Task: estimate the LDA result for Ba2TiSnO6 (Fm-3m).
Answer: total (electronic + ionic) dielectric constant 27.1

Task: estimate the LDA result for a P atom occupying a Si lattice site (site 3 of 11) in GeSi₁₁ (P3m1, trigonal) (1 of 44 replaced) (remark: doubtful).
Answer: total magnetic moment per cell 0.239 Bohr magnetons and maximum local spin moment 0.029 Bohr magnetons